Q: What does evGW@r²SCAN give for Ca6SSe5 (C2/m)?
A: The calculated band gap is 4.38 eV.

Task: estimate the r2SCAN result for MgHfGa2 (P4/mmm).
Answer: calculated band gap 0.00 eV